With GGA-PBEsol, we obtain for the (100) facet of potassium lanthanum titanium oxide (KLaTi2O6) [I-42m, tetragonal] (8.2 Å thick film) a surface energy of 1.00 J/m2. With PET-OMat-S (machine-learned potential), we obtain for the (11-20) facet of aluminum gallium nitride (AlGaN2) [P3m1, trigonal] (4.7 Å thick film) a surface energy of 2.02 J/m2.